DFT results

Formula	Symmetry	Case	Functional	Remark	Result
monoclinic NiRh7Pd2	C2	-0.8% biaxial strain parallel to (001)	PET-OMat-S (machine-learned potential)	-	strain energy per atom 2.555 meV/atom; half-trace of the in-plane stress tensor (compression negative) -3.731 GPa
Fr2HfH6	P-3m1	-	HSE	-	density 5.465 g/cm3; nearest-neighbor distance averaged over all atoms 2.262 Å; cell parameter a 6.550 Å; unit-cell edge length c 5.157 Å; avg. 1NN shell distance (H site) 1.960 Å
cubic HfLi4Zn	F-43m	-	GGA-PBEsol	-	isotropic Poisson ratio (VRH) 0.285; longitudinal wave velocity of the polycrystalline aggregate 3.746 km s⁻¹; polycrystalline transverse sound velocity 2.055 km s⁻¹; Debye temperature derived from elastic moduli 273.6 K
tetragonal V5RuGe2	P-4m2	under uniaxial strain of -1.6% in the [100] direction	GGA-PBEsol	-	N(E) within ~0.2 eV of E_F 0.548 states/eV per atom; strain energy per atom 3.592 meV/atom; uniaxial normal stress (compression negative) -5.603 GPa
tetragonal AgGaS2	-	-0.8% biaxial strain parallel to (110)	r²SCAN	-	m_h* (harmonic average over directions) 0.539 mₑ; strain energy per atom 1.011 meV/atom; half-trace of the in-plane stress tensor (compression negative) -0.861 GPa
Cr6InP	Pm-3	-	RPA@r2SCAN	-	formation energy per atom 0.1 eV atom⁻¹
trigonal Mn6CN2	P-31m	-	GGA-PBEsol	-	magnetic moment 1.2 μB/atom
monoclinic Ge6Se5Te	C2/m	under uniaxial strain of +1% in the [010] direction	BEEF-vdW	-	strain energy per atom 0.507 meV/atom; uniaxial normal stress (compression negative) 0.676 GPa
Ti4IrNi3	R-3m	+1.6% biaxial strain in the (0001) plane	PET-OMat-S (machine-learned potential)	-	strain energy per atom 5.310 meV/atom; half-trace of the in-plane stress tensor (compression negative) 3.799 GPa
BSF	Amm2	-	HSE06+D3	-	cell parameter a 2.966 Å; density 1.865 g/cm3; nearest-neighbor distance averaged over all atoms 1.483 Å
Sc4Y3Te	Cmmm	-	GGA-PBEsol	-	formation energy per atom 0.1 eV atom⁻¹
CuAu-type NbIr	-	under uniaxial strain of +1% in the [001] direction	HSEsol	-	N(E) within ~0.2 eV of E_F 0.616 states/eV per atom; Fermi velocity averaged over the Fermi surface 8.492 10⁵ m/s
rhombohedral PbCdSTe	R3m	-	PET-MAD-S 1.6 (machine-learned potential)	without LO-TO splitting	maximum zone-center phonon frequency (no LO-TO splitting) 241 cm-1
Sr2HfSnSe6	P4mm	-	HSE	doubtful: it includes the strain energy of another functional's geometry	formation energy per atom -1.2 eV atom⁻¹
tetragonal SrCuF4	I41/a	-	SevenNet-l3i5 (machine-learned potential)	without LO-TO splitting	maximum zone-center phonon frequency (no LO-TO splitting) 460 cm-1
trigonal RuW3C2N2	P3m1	-	r²SCAN	-	calculated electronic band gap 0.0 eV
monoclinic NiPtAg4Cu10	Pm	-	MVS	-	N(E) within ~0.4 eV of E_F 0.370 states/eV per atom
Na5BiO5	C2/m	-	DD-r2SCANH	-	calculated direct band gap 3.588 eV
rhombohedral MnAl2GeO6	R3	with the lattice vectors of MnAl2SnO6	GGA-PBEsol	-	c44 68.11 GPa; maximum local spin moment 4.191 Bohr magnetons; isotropic Poisson ratio (VRH) 0.274; longitudinal wave velocity of the polycrystalline aggregate 7.684 km s⁻¹; polycrystalline transverse sound velocity 4.288 km s⁻¹; Debye temperature derived from elastic moduli 660.7 K
monoclinic Hf3TiS2Se6	C2/m	-	HSE06+D3(BJ)	doubtful: it includes the strain energy of another functional's geometry	formation energy per atom -1.5 eV atom⁻¹
orthorhombic Ba2ScBiZr2O9	Cmmm	-	revTPSS	-	electron band mass 0.65 mₑ
orthorhombic Zr2Ti2Ag	Cmmm	-	SOGGA	-	formation energy per atom 0.0 eV atom⁻¹
monoclinic Nb4Pd4Si3Ge	Pm	under uniaxial strain of -1.2% in the [010] direction	r²SCAN	-	atomic volume 15 Å³ per atom
orthorhombic RbAu2PSe4	I222	-	r²SCAN	-	m_h* (harmonic average over directions) 0.630 mₑ